DFT results

- InPd (space group Pm-3m), vanadium at the indium position, 1 in 16: GGA-PBEsol N(E) within ~0.4 eV of E$_{F}$ 0.459 states/eV per atom, spin polarization near E$_{F}$ 16.97 %, maximum local spin moment 2.279 μB
- AlGa$_{3}$InN$_{6}$Sc (space group R3): LAK computed electronic band gap 2.6 eV
- germanium diselenide (space group I-42d), platinum at the germanium position ($\mathrm{Pt_{Ge}}$), 1 in 16: GGA-PBEsol total spin moment per cell 2 μB, maximum local spin moment 0.406 μB
- Fe$_{3}$Ge$_{2}$Zr (space group P6$_{3}$/mmc), neutral interstitial iron ($\mathrm{Fe_{i}}$), 36-atom cell, from the pure elements: mBEEF (remark: doubtful: it includes the strain energy of another functional's geometry) E$_{f}$ 0.0 eV
- HfPd$_{9}$Sn$_{2}$ (space group P4/mmm), neutral vacancy on the palladium sublattice ($\mathrm{V_{Pd}}$) (site 1 of 4), 24-atom cell, from the pure elements: r²SCAN+SOC (remark: doubtful: it includes the strain energy of another functional's geometry) E$_{f}$ 2.2 eV
- BPt$_{2}$ (space group Pnnm): GGA-PBEsol V/N 13 Å^3/atom
- LiSeAsS (space group Cm), (010) surface, 13.2 Å film: TASK electron affinity 4.2 eV
- (0001) In$_{2}$Te surface (space group P-3m1), 16.6 Å film: HSE06 work function φ 3.5 eV
- (10-10) Ag$_{2}$AlBa surface (space group P6$_{3}$/mmc), 7.9 Å film: MACE-MPA-0 (machine-learned potential) γ$_{surf}$ 0.7 J m⁻²
- (10-10) CuRuZn$_{2}$ surface (space group R-3m), 7.7 Å film: GGA-PBEsol N(E) within ~0.2 eV of E$_{F}$ 0.610 states/eV per atom
- (0 1 0) Co$_{2}$Sn$_{3}$Y$_{3}$ surface (space group C2/m), 6.5 Å film: r²SCAN work function φ 4.1 eV
- (1 0 0) Fe$_{2}$Ni$_{2}$PdPt$_{2}$ surface (space group C2/m), 8.1 Å film: r²SCAN N(E) within ~0.2 eV of E$_{F}$ 0.729 states/eV per atom, spin polarization near E$_{F}$ -62.43 %, maximum local spin moment 3.295 μB
- Fr$_{4}$IrO$_{4}$ (space group C2/m), neutral vacancy on the francium sublattice ($\mathrm{V_{Fr}}$) (4-fold site), 36-atom cell: mBEEF (remark: not the ground state) total spin moment per cell 11 μB, maximum local spin moment 1.547 μB
- IrMgP (space group P2$_{1}$/c), iron at the iridium position ($\mathrm{Fe_{Ir}}$), 1 in 8: mBEEF N(E) within ~0.4 eV of E$_{F}$ 0.270 states/eV per atom
- ScPd5Te (space group P4/mmm), Br substituting for Te, 1 in 4: MACE-MPA-0 (machine-learned potential) substitution energy E$_{sub}$ 1.1 eV
- BiGa$_{3}$ (space group P4mm): r²SCAN lattice constant a 4.002 Å, lattice constant c 5.641 Å
- Ni$_{6}$Sc$_{2}$Si (space group P-3m1): PET-OMat-S (machine-learned potential) VRH shear modulus G 41.54 GPa, polycrystalline Young's modulus (Hill) 114.5 GPa, elastic stiffness c11 254.7 GPa, elastic stiffness c12 94.75 GPa, elastic stiffness c13 118.1 GPa, elastic stiffness c33 232.2 GPa
- Mo$_{4}$SSe$_{6}$Te (space group P3m1), neutral interstitial tellurium ($\mathrm{Te_{i}}$), 48-atom cell, from the pure elements: SCAN (remark: doubtful: it includes the strain energy of another functional's geometry) E$_{f}$ 3.2 eV
- NiPt$_{2}$Y$_{3}$ (space group P4/mmm): SevenNet-0 (machine-learned potential) ΔH$_{f}$ -0.9 eV/atom
- Ti2Ir2Co2ZnGa (space group P-4m2), W substituting for Ti (site 2 of 2), 1 in 8: r²SCAN+rVV10 N(E) within ~0.4 eV of E$_{F}$ 0.341 states/eV per atom, spin polarization near E$_{F}$ 63.01 %, total spin moment per cell 6.365 μB, maximum local spin moment 1.252 μB
- MgPt$_{2}$Ti$_{2}$ (space group P4/mbm), neutral interstitial carbon atom ($\mathrm{C_{i}}$), 30-atom cell, from the pure elements: GGA-PBEsol E$_{f}$ 0.4 eV
- (0 1 0) barium azide surface (space group P2$_{1}$/m), 6.5 Å film: HSE06 γ$_{surf}$ 0.3 J m⁻²
- Ba$_{2}$O$_{6}$RuSr (space group R-3), fluorine at the oxygen position ($\mathrm{F_{O}}$), 1 in 18: HSE06 (remark: not the ground state; doubtful: the cell isn't fully relaxed) N(E) within ~0.4 eV of E$_{F}$ 0.019 states/eV per atom, total spin moment per cell 7 μB, maximum local spin moment 1.704 μB
- C$_{8}$Hf$_{2}$Nb$_{3}$Ta$_{3}$ (space group C2/m), nitrogen at the carbon position ($\mathrm{N_{C}}$) (next to 1 Hf, 2 Nb and 3 Ta), 6.25% N: r²SCAN+SOC N(E) within ~0.4 eV of E$_{F}$ 0.294 states/eV per atom